Calculated properties

Compound	Space group	Method	Calculated band gap [eV]	experiment
ordered Mg0.25Zn0.75Se	P-43m, No. 215	GW (G₀W₀@r2SCAN)	3.06	-
Cr2O2(PO4)(P2O7)	P2_1/c, No. 14	hybrid DFT (HSE06)	0.00	-
gallium(III) sulfide	Imm2, No. 44	hybrid DFT (HSE06)	2.59	Ga2S3 (Cc): band gap 2.8 eV
Rb3TlF7	Cm, No. 8	DFT (r2SCAN)	0.00	-
ZnInAlTe2Se2	P1, No. 1	r2SCAN+rVV10	1.72	-
Rb2IrH7	C2/c, No. 15	hybrid DFT (HSE06)	5.25	-
beryllium metaphosphate	P2_1/c, No. 14	hybrid DFT (HSE06)	8.21	-
AcTeF	P-6m2, No. 187	hybrid DFT (HSE06)	1.76	-
LiCuScF6	P4_2nm, No. 102	hybrid DFT (HSE06)	4.54	-
La2CoAlO6	R-3, No. 148	hybrid DFT (HSE06)	3.99	-
CdZnF5	C2/c, No. 15	hybrid DFT (HSE06)	0.46	-
Sc3Ir2Sn3	P-62m, No. 189	DFT (r2SCAN)	0.00	-